When U3MnLi3S8 (R-3m) is calculated with r2SCAN, the E_form is -1.6 eV per atom.